Calculations on a 2D sheet of orthorhombic NaSnBr3 (Cmc21, #36) (2 ML) with r2SCAN+rVV10 yield a cleavage energy of 0.16 J m⁻².
With r2SCAN+rVV10, we obtain for orthorhombic Zr2TaGe6 (C222, #21) a density of states within about 0.2 eV of the Fermi energy of 0.273 states/eV per atom.
Calculations on monoclinic GaAlNSb(010) surface (Cc, #9) (t_film = 3.7 Å) with HISS+SOC yield a calculated direct band gap of 2.432 eV.
With hybrid DFT (HSE06), we obtain for the (001) surface of V4Pd5 (I4/mmm) (7.4 Å film) a density of states within about 0.2 eV of the Fermi energy of 0.534 states/eV per atom.
Calculations on Cl substituting for Te in Sc2TeSe (P63/mmc) (1 in 8) with hybrid DFT (HSE06) yield a density of states within about 0.4 eV of the Fermi energy of 0.395 states/eV per atom.
With hybrid DFT (HSE06), we obtain for Ga_{Mg} in rhombohedral MgLa2SiO6 (R-3, #148) (1-in-7 replacement) a calculated largest gap near E_F of 5.115 eV and a calculated energy of the lowest unoccupied state relative to the highest occupied state of 0.000 eV.
Calculations on tetragonal Co4Ru3Ni (P-4m2, #115) with DFT (r2SCAN) yield a net magnetization of 1.27 μB/atom.
With DFT (PBEsol), we obtain for tetragonal Sc4Co3Ga (P4/mmm, #123) a density of states within about 0.4 eV of the Fermi energy of 0.545 states/eV per atom, a spin polarisation of the electronic states near the Fermi level of 11.04 % and a largest local spin magnetic moment μ_spin of 0.426 Bohr magnetons.